[r²SCAN+rVV10//rev-vdW-DF2] Ru(CH3)F4 on Ru(0001) (remark: the same calculation in rev-vdW-DF2 missed its lab check; some starts fell apart, so it may be short-lived): formation energy ΔEf with respect to solid ruthenium and gaseous CH4, HF and H2 = -0.32 eV
[DFT-PBEsol] a (101) superlattice of rutile TiO2 and HfO2, 1 and 1 cation planes in turn, stress-free, space group Pc, the ideal rutile cell's axes (remark: not checked against measurements; undoped rutile TiO2 comes out much too soft): average polar displacement of Ti along a = 0.138 Å, b component of the average Ti polar displacement = 0.000 Å, mean Ti polar displacement along the c axis = 0.075 Å